## tetragonal (P42/nmc) Hf0.5Zr0.5O2 with Sr on 3.12% of the cation sites and compensating vacancies on 1.56% of the O sites, clamped to the polar phase's (001) plane at 0% biaxial strain, in its own lowest orientation, one quasi-random Zr16Hf15SrO63 cell
r²SCAN+rVV10 results
remark: the tetragonal cell is distorted, and is tetragonal only on average
effective coordination of Sr atoms: 7.4
average bond length l<sub>av</sub> of Sr: 2.513 Å
effective coordination of Hf atoms: 6.5
average bond length l<sub>av</sub> of Hf: 2.127 Å
effective coordination of Zr atoms: 6.5
average bond length l<sub>av</sub> of Zr: 2.142 Å